Simulation summary

reduced-density amorphous InGaZnO4 (ρ = 5.53 g cm⁻³), Zn atom (bonded to 4 O; 3.57 Å from the defect) at an O vacancy holding one H (charge +1; as H on metal; the missing O was bonded to 1 In and 2 Zn; nearest metals Zn at 1.5 Å, Zn at 1.6 Å, In at 2.5 Å, Ga at 2.9 Å and Zn at 3.4 Å) / DFT (r2SCAN) (remark: such values missed their lab check; a learned potential made the glass) / ⁶⁷Zn quadrupolar coupling constant C_Q: 25.3 MHz / EFG asymmetry parameter η: 0.37
amorphous multicomponent oxide with In, Ga and Zn cations in a mole ratio of 5:1:6, Zn atom (bonded to 4 O; 3.35 Å from the defect) at interstitial H (charge -1; as H on metal; nearest metals Zn at 1.7 Å, In at 2.0 Å, In at 2.6 Å, Zn at 3.0 Å and Ga at 3.1 Å) / LAK on r2SCAN geometries (remark: such values missed their lab check; a learned potential made the glass; usually not the lowest form at this charge) / ⁶⁷Zn quadrupolar coupling constant C_Q: 22.2 MHz
amorphous multicomponent oxide with In, Ga and Zn cations in a mole ratio of 5:1:3, Zn atom (bonded to 4 O; 3.88 Å from the defect) at interstitial H (charge +1; as a hydroxyl; nearest metals Zn at 2.2 Å, Ga at 2.5 Å, In at 2.7 Å, In at 2.7 Å and In at 2.7 Å) / DFT (r2SCAN) (remark: such values missed their lab check; a learned potential made the glass; the structure isn't a minimum in HSE06) / ⁶⁷Zn quadrupolar coupling constant C_Q: 18.2 MHz / EFG asymmetry parameter η: 0.60
a-InZnO (In:Zn = 1:3), Zn atom (bonded to 4 O; 3.70 Å from the defect) at an O vacancy holding one H (charge -1; as H on metal; the missing O was bonded to 1 In and 3 Zn; nearest metals Zn at 1.5 Å, Zn at 1.8 Å, In at 2.0 Å, Zn at 2.5 Å and Zn at 3.1 Å) / HSE06 on r2SCAN geometries (remark: such values missed their lab check; a learned potential made the glass; it may ionize in a larger cell; metals trap two of the electrons, and in HSE06 such forms are almost never as stable as charge +1) / ⁶⁷Zn quadrupolar coupling constant C_Q: 22.2 MHz
amorphous multicomponent oxide with In, Ga and Zn cations in a mole ratio of 1:1:2, Zn atom (bonded to 4 O at 1.93 to 2.03 Å), melt-quench model no. 3, without defects / HSE06 on r2SCAN geometries (remark: such values missed their lab check; a learned potential made the glass; the sign means little, as η is near 1) / ⁶⁷Zn quadrupolar coupling constant C_Q: -15.8 MHz
amorphous multicomponent oxide with In, Ga and Zn cations in a mole ratio of 1:3:6, Zn atom (bonded to 5 O at 1.92 to 2.22 Å), melt-quench model no. 2, without defects / r2SCAN with semicore states (remark: such values missed their lab check; a learned potential made the glass) / ⁶⁷Zn quadrupolar coupling constant C_Q: -14.8 MHz